Calculated properties

According to DFT (PBEsol), a neutral Co-on-Ti antisite in tetragonal TiCoSi (space group P4/nmm) (cell size N_atoms = 24) has a density of states within about 0.4 eV of the Fermi level of 0.781 states/eV per atom, a spin polarisation near the Fermi level of -1.49 %, a net spin moment of the cell of 1.263 μB and a largest spin moment on one atom of 0.995 μB.

According to AM05, tetragonal Cu3AsS4 (space group I-42m) (remark: doubtful: the average over energy may be far from the value at the Fermi level itself, and can even change the other way) has a density of states within about 0.4 eV of the Fermi level of 0.228 states/eV per atom.

According to HSEsol, a neutral Hf vacancy (6-fold site) in Hf3B2Bi (space group P63/mmc) (36-atom cell) has a density of states within about 0.4 eV of the Fermi level of 0.352 states/eV per atom.

At the SG4 level, famatinite-type Cu3SbSe4 shows a density of states within about 0.4 eV of the Fermi level of 0.369 states/eV per atom.

At the DFT-LDA level, a neutral Al-on-Ag antisite in tetragonal TiAgAl2 (space group I-4m2) (cell size N_atoms = 36) shows a density of states within about 0.4 eV of the Fermi level of 0.792 states/eV per atom.

According to AM05, cubic PdW31 (space group Fm-3m) has a density of states within about 0.4 eV of the Fermi level of 0.532 states/eV per atom.

At the r2SCAN+SOC level, a neutral Cu vacancy (9-fold site) in MgLaCu (space group P-62m) (27-atom cell) shows a density of states within about 0.4 eV of the Fermi level of 0.848 states/eV per atom.

According to r2SCAN+D3(BJ)-ATM+SOC, tetragonal LaRh2GaGe (space group I4mm) has a density of states within about 0.4 eV of the Fermi level of 0.469 states/eV per atom.

According to rVV10, Nb at the Mn position in orthorhombic MnTe2 (manganese ditelluride) (space group Cmcm) (site fraction 1/8) has a density of states within about 0.4 eV of the Fermi level of 0.420 states/eV per atom, a spin polarisation near the Fermi level of -10.50 %, a net spin moment of the cell of 2.286 μB and a largest spin moment on one atom of 3.125 μB.

According to rev-vdW-DF2, Ga at the Ge position (site 1 of 3) in orthorhombic Y2Ni3TiGe4 (space group C222) (site fraction 1/12) has a density of states within about 0.4 eV of the Fermi level of 0.533 states/eV per atom.

At the r2SCAN+D3(BJ) level, a neutral missing Se atom (site 1 of 3) in triclinic Pt5S4Se3Te3 (space group P1) (cell size N_atoms = 30) shows a density of states within about 0.4 eV of the Fermi level of 0.260 states/eV per atom.

At the HSE12+SOC level, monoclinic NbMo4PtAl2 (space group Pm) shows a density of states within about 0.4 eV of the Fermi level of 0.419 states/eV per atom.

According to r2SCAN meta-GGA, monoclinic Ta2NbCN2 (space group Cm) has a density of states within about 0.4 eV of the Fermi level of 0.407 states/eV per atom.

At the DFT (PBEsol) level, Mg3YLu2Ir2Au (space group Amm2) shows a density of states within about 0.4 eV of the Fermi level of 0.579 states/eV per atom and an energy of mixing from Mg3Y3Ir2Au and Mg3Lu3Ir2Au in the P-62m structure of 0.655 meV/atom.

According to DFT (PBEsol), a neutral Pt-on-Mo antisite in tetragonal Ti3Mo2Pt (space group P4/mmm) (cell size N_atoms = 24) has a density of states within about 0.4 eV of the Fermi level of 0.820 states/eV per atom.

According to r2SCAN+rVV10, Y at the Hf position in tetragonal Hf4AlP (space group P4/mcc) (site fraction 1/16) has a density of states within about 0.4 eV of the Fermi level of 0.629 states/eV per atom.